First-principles data

Calculations on Cs2InGaS4 [Fddd, #70] with r²SCAN+rVV10 yield a n(Cs 5p) per atom summed over filled states of 6.0, a normalized first moment of the occupied Cs 5p projected density of states about the VBM of -7.61 eV, a n(In 5s) per atom summed over filled states of 0.9, a normalized first moment of the occupied In 5s projected density of states about the VBM of -5.74 eV, a n(In 5p) per atom summed over filled states of 1.6 and a n(Ga 4s) per atom summed over filled states of 0.9.
With r2SCAN, we obtain for MoRh2Pt [Amm2, #38] a n(Mo 4d) per atom summed over filled states of 5.1, an occupied Mo 4d band center relative to the Fermi level of -3.46 eV, a n(Rh 4d) per atom summed over filled states of 8.2, an occupied Rh 4d band center relative to the Fermi level of -3.28 eV, a n(Pt 5d) per atom summed over filled states of 8.8 and an occupied Pt 5d band center relative to the Fermi level of -4.44 eV.
With r2SCAN, we obtain for La2Zn2N3 [C2/m] a n(N 2p) per atom summed over filled states of 4.2 and an occupied N 2p band center relative to the Fermi level of -2.47 eV.
Calculations on EuGdSe2 [R-3m, #166] with r²SCAN+rVV10 yield a n(Se 4p) per atom summed over filled states of 4.5 and an occupied Se 4p band center relative to the Fermi level of -4.58 eV.